DFT results

crystal & symmetry & case & method & remark & result \\
\hline
BInN$_2$ & #122 & - & DFT-PBEsol & - & K$_0$ 229 GPa \\
CsCl-type LuAu & - & -1.5% biaxial strain in the (001) plane & DFT-PBEsol & doubtful & strain energy 5.030 meV atom⁻¹ \\